DFT results

4H-carborundum, In(Si), 4H polytype, charge 0, spin 1/2, on the hexagonal site of Si, about C1 symmetry, nucleus: Si with 4 C at 1.85 to 1.89 Å, 1.85 Å from the atom with the most spin / DFT-HSE06 (remark: the isotropic part lacks core polarization) / principal ²⁹Si hyperfine value (smallest in size): 19.3 MHz / principal ²⁹Si hyperfine value (middle in size): 19.4 MHz / principal ²⁹Si hyperfine value (largest in size): 20.0 MHz
quartz (silicon(IV) oxide) (space group P3221, no. 154), N(O), charge +1, spin 1, about C1 symmetry, nucleus: Si with 3 O at 1.58 to 1.59 Å and 1 N at 1.80 Å, 1.8 Å from the atom with the most spin / DFT-HSE06 (remark: HSE06, which gave the structure, may spread the hole too far; the isotropic part lacks core polarization) / principal ²⁹Si hyperfine value (smallest in size): 21.3 MHz / principal ²⁹Si hyperfine value (middle in size): 23.4 MHz / principal ²⁹Si hyperfine value (largest in size): 23.4 MHz
beta-trisilicon tetranitride, (Si(N) + V(N)) complex, charge -3, spin 1/2, on the N site with 3 Si at a mean 1.74 Å and the N site with 3 Si at a mean 1.74 Å, about C1 symmetry, nucleus: Si with 3 Si at 2.18 to 2.20 Å, part of the defect, 3.39 Å from the atom with the most spin / DFT-HSE06 (remark: the isotropic part lacks core polarization) / principal ²⁹Si hyperfine value (smallest in size): 18.2 MHz / principal ²⁹Si hyperfine value (middle in size): 19.8 MHz / principal ²⁹Si hyperfine value (largest in size): 26.7 MHz
elemental silicon (Si), (Ge(Si) + V(Si)) complex, charge -1, spin 3/2, about C3v symmetry, nucleus: Si with 4 Si at 2.36 to 2.37 Å, 6.54 Å from the atom with the most spin, mean of 3 alike / DFT-HSE06 (remark: the ground state is unsure; the isotropic part lacks core polarization) / principal ²⁹Si hyperfine value (smallest in size): -5.32 MHz / principal ²⁹Si hyperfine value (middle in size): -5.49 MHz / principal ²⁹Si hyperfine value (largest in size): -9.16 MHz
zinc-blende Si0.5Ge0.5, Si(i), an ordered alloy, charge -1, spin 1/2, about C1 symmetry, nucleus: Si with 4 Ge at 2.38 to 2.40 Å, 5.17 Å from the atom with the most spin, the lower in isotropic coupling's size of 2 such / DFT-HSE06 (remark: the state is in doubt; probably depends on the cell's size; the isotropic part lacks core polarization) / principal ²⁹Si hyperfine value (smallest in size): -40.7 MHz / principal ²⁹Si hyperfine value (middle in size): -41.0 MHz / principal ²⁹Si hyperfine value (largest in size): -42.5 MHz
HfSiO4 (space group I41/amd), Si on Hf's site, charge +2, spin 1, about C1 symmetry, nucleus: Si with 4 O at 1.57 to 1.67 Å, 3.29 Å from the atom with the most spin / DFT-HSE06 (remark: a lower, rearranged state exists; the isotropic part lacks core polarization) / principal ²⁹Si hyperfine value (smallest in size): 13.5 MHz / principal ²⁹Si hyperfine value (middle in size): 14.2 MHz / principal ²⁹Si hyperfine value (largest in size): 15.0 MHz